Within HISS+SOC, the (100) facet of BrNZn<sub>2</sub> (Pna2<sub>1</sub>) (15.5 Å film) is found to have a valence band maximum below the vacuum level of 6.75 eV. The (001) surface of BaTiO3 (C2/c) (11.9 Å film) was studied in GGA-PBEsol, where its valence band maximum below the vacuum level equals 5.62 eV. An isolated sheet of In<sub>2</sub>SSe<sub>2</sub> was studied in HISS, where its valence band maximum below the vacuum level equals 7.10 eV. Within LDA+U, the (001) facet of F<sub>8</sub>Ni<sub>2</sub>Pt (C2/m) (12.5 Å film) (remark: not the ground state) is found to have a valence band maximum below the vacuum level of 7.67 eV. The (11-20) facet of Cl<sub>6</sub>MgRbRh (P312) (6.2 Å film) was studied in TM, where its valence band maximum below the vacuum level equals 6.86 eV. An isolated sheet of Cl<sub>2</sub>NbSe<sub>2</sub> (P-1) (1 layer) was studied in TASK, where its valence band maximum below the vacuum level equals 5.44 eV. Within DFT-LDA, the (010) facet of Al<sub>3</sub>As<sub>5</sub>BGa (Imm2) (7.7 Å film) is found to have a valence band maximum below the vacuum level of 5.03 eV. The (100) facet of LiO<sub>4</sub>PZn (I-4) (11.8 Å film) was studied in optB88-vdW, where its valence band maximum below the vacuum level equals 7.64 eV.